DFT results

- Ti4Rb2H3F21 (#2): r2SCAN meta-GGA mean Bader basin volume V_Bader of Rb 25.8 Å^3, mean Bader basin volume V_Bader of Ti 6.6 Å^3, mean Bader basin volume V_Bader of H 1.1 Å^3, mean Bader basin volume V_Bader of F 16.1 Å^3
- Hg4CdS5 (P3m1): r²SCAN+rVV10 mean Bader basin volume V_Bader of Hg 25.1 Å^3, mean Bader basin volume V_Bader of Cd 20.6 Å^3, mean Bader basin volume V_Bader of S 26.8 Å^3
- AlVNb (#62): r2SCAN meta-GGA mean Bader basin volume V_Bader of Nb 17.9 Å^3, mean Bader basin volume V_Bader of V 14.1 Å^3, mean Bader basin volume V_Bader of Al 15.8 Å^3
- NaTe6 (#15): r²SCAN+rVV10 mean Bader basin volume V_Bader of Na 11.4 Å^3, mean Bader basin volume V_Bader of Te 36.9 Å^3
- Cu3Pd2Sc4 (#12): r2SCAN meta-GGA mean Bader basin volume V_Bader of Sc 11.3 Å^3, mean Bader basin volume V_Bader of Pd 24.8 Å^3, mean Bader basin volume V_Bader of Cu 18.8 Å^3
- CsRb3Au6S5 (P31m): r²SCAN+rVV10 mean Bader basin volume V_Bader of Cs 38.6 Å^3, mean Bader basin volume V_Bader of Rb 27.0 Å^3, mean Bader basin volume V_Bader of Au 29.8 Å^3, mean Bader basin volume V_Bader of S 27.8 Å^3
- RuNi2S4 (#74): r2SCAN meta-GGA mean Bader basin volume V_Bader of Ni 10.9 Å^3, mean Bader basin volume V_Bader of Ru 13.2 Å^3, mean Bader basin volume V_Bader of S 18.3 Å^3
- Pt3PdNi7 (#1): r2SCAN meta-GGA mean Bader basin volume V_Bader of Ni 10.5 Å^3, mean Bader basin volume V_Bader of Pd 14.3 Å^3, mean Bader basin volume V_Bader of Pt 16.4 Å^3
- ZrPdSe2 (#14): r²SCAN+rVV10 mean Bader basin volume V_Bader of Pd 19.3 Å^3, mean Bader basin volume V_Bader of Zr 13.6 Å^3, mean Bader basin volume V_Bader of Se 30.3 Å^3
- Cs6OTe2 (Fm-3m): r²SCAN+rVV10 mean Bader basin volume V_Bader of Cs 38.4 Å^3, mean Bader basin volume V_Bader of O 16.8 Å^3, mean Bader basin volume V_Bader of Te 61.4 Å^3
- MgTl6I2Br6 (#225): r²SCAN+rVV10 mean Bader basin volume V_Bader of Tl 33.4 Å^3, mean Bader basin volume V_Bader of Mg 6.3 Å^3, mean Bader basin volume V_Bader of I 45.2 Å^3, mean Bader basin volume V_Bader of Br 39.7 Å^3
- Sn3Pd4 (#139): r2SCAN meta-GGA mean Bader basin volume V_Bader of Pd 17.9 Å^3, mean Bader basin volume V_Bader of Sn 17.9 Å^3
- C14H10ClNO2 (#2): r²SCAN+rVV10 mean Bader basin volume V_Bader of C 10.1 Å^3, mean Bader basin volume V_Bader of H 6.3 Å^3, mean Bader basin volume V_Bader of O 15.5 Å^3, mean Bader basin volume V_Bader of N 10.8 Å^3, mean Bader basin volume V_Bader of Cl 28.7 Å^3
- SrAgVTe3 (P21/m): r²SCAN+rVV10 mean Bader basin volume V_Bader of Ag 20.0 Å^3, mean Bader basin volume V_Bader of Sr 20.0 Å^3, mean Bader basin volume V_Bader of V 12.8 Å^3, mean Bader basin volume V_Bader of Te 37.1 Å^3
- CsAcS2O8 (#11): r2SCAN meta-GGA mean Bader basin volume V_Bader of Cs 34.4 Å^3, mean Bader basin volume V_Bader of Ac 21.3 Å^3, mean Bader basin volume V_Bader of S 3.4 Å^3, mean Bader basin volume V_Bader of O 16.5 Å^3
- AuRh2Ba6 (#12): r2SCAN meta-GGA mean Bader basin volume V_Bader of Ba 42.2 Å^3, mean Bader basin volume V_Bader of Rh 44.4 Å^3, mean Bader basin volume V_Bader of Au 57.5 Å^3
- AlIn4Zn3Sr2 (#115): r2SCAN meta-GGA mean Bader basin volume V_Bader of Sr 20.6 Å^3, mean Bader basin volume V_Bader of Zn 21.5 Å^3, mean Bader basin volume V_Bader of In 29.0 Å^3, mean Bader basin volume V_Bader of Al 18.5 Å^3
- C10H11CrNO2 (#11): r²SCAN+rVV10 mean Bader basin volume V_Bader of N 12.2 Å^3, mean Bader basin volume V_Bader of H 6.3 Å^3, mean Bader basin volume V_Bader of Cr 9.0 Å^3, mean Bader basin volume V_Bader of C 10.8 Å^3, mean Bader basin volume V_Bader of O 18.9 Å^3
- Ge7Si9 (#1): r2SCAN meta-GGA mean Bader basin volume V_Bader of Ge 22.8 Å^3, mean Bader basin volume V_Bader of Si 20.0 Å^3
- ScTlFr2F6 (#225): r2SCAN meta-GGA mean Bader basin volume V_Bader of Fr 39.2 Å^3, mean Bader basin volume V_Bader of Tl 27.2 Å^3, mean Bader basin volume V_Bader of Sc 8.1 Å^3, mean Bader basin volume V_Bader of F 16.1 Å^3
- Pu3UNa4Se8 (#166): r²SCAN+rVV10 mean Bader basin volume V_Bader of Na 9.6 Å^3, mean Bader basin volume V_Bader of U 22.0 Å^3, mean Bader basin volume V_Bader of Pu 21.6 Å^3, mean Bader basin volume V_Bader of Se 37.2 Å^3
- Y8Si3Te4S (#166): r²SCAN+rVV10 mean Bader basin volume V_Bader of Y 16.4 Å^3, mean Bader basin volume V_Bader of Si 34.8 Å^3, mean Bader basin volume V_Bader of Te 39.9 Å^3, mean Bader basin volume V_Bader of S 29.9 Å^3
- In2RhY (#63): r2SCAN meta-GGA mean Bader basin volume V_Bader of Y 16.7 Å^3, mean Bader basin volume V_Bader of Rh 23.6 Å^3, mean Bader basin volume V_Bader of In 23.2 Å^3
- PbNaSI (#160): r²SCAN+rVV10 mean Bader basin volume V_Bader of Na 9.7 Å^3, mean Bader basin volume V_Bader of Pb 26.2 Å^3, mean Bader basin volume V_Bader of S 34.4 Å^3, mean Bader basin volume V_Bader of I 46.7 Å^3
- PdPS4 (#2): r²SCAN+rVV10 mean Bader basin volume V_Bader of Pd 21.0 Å^3, mean Bader basin volume V_Bader of P 10.0 Å^3, mean Bader basin volume V_Bader of S 27.7 Å^3
- AlPdNi6 (#123): r2SCAN meta-GGA mean Bader basin volume V_Bader of Ni 11.9 Å^3, mean Bader basin volume V_Bader of Pd 14.5 Å^3, mean Bader basin volume V_Bader of Al 5.0 Å^3
- ZrTa2 (P63/mmc): r2SCAN meta-GGA mean Bader basin volume V_Bader of Zr 16.3 Å^3, mean Bader basin volume V_Bader of Ta 21.9 Å^3
- CrVO4-type indium phosphate: r2SCAN meta-GGA mean Bader basin volume V_Bader of In 11.5 Å^3, mean Bader basin volume V_Bader of P 2.8 Å^3, mean Bader basin volume V_Bader of O 14.7 Å^3
- NbNaB4 (#191): r2SCAN meta-GGA mean Bader basin volume V_Bader of Na 8.4 Å^3, mean Bader basin volume V_Bader of Nb 11.1 Å^3, mean Bader basin volume V_Bader of B 10.6 Å^3
- IrFe3Hf2 (#166): r2SCAN meta-GGA mean Bader basin volume V_Bader of Hf 14.1 Å^3, mean Bader basin volume V_Bader of Fe 13.5 Å^3, mean Bader basin volume V_Bader of Ir 22.3 Å^3
- YNpO6H2 (#2): r2SCAN meta-GGA mean Bader basin volume V_Bader of Y 12.8 Å^3, mean Bader basin volume V_Bader of Np 13.4 Å^3, mean Bader basin volume V_Bader of O 15.5 Å^3, mean Bader basin volume V_Bader of H 2.4 Å^3
- SnGa3Ir4La2 (#115): r2SCAN meta-GGA mean Bader basin volume V_Bader of La 20.8 Å^3, mean Bader basin volume V_Bader of Ir 24.0 Å^3, mean Bader basin volume V_Bader of Ga 13.6 Å^3, mean Bader basin volume V_Bader of Sn 18.4 Å^3